compound; system; functional; minimum adsorbate–surface C–Mo distance [Å]; longest carbon-carbon bond length in the adsorbate [Å]
flake-C13 adsorbed on Mo(110); flake-C13: three fused rings of six bare carbon atoms, around one that they share; rev-vdW-DF2; 2.15; 1.50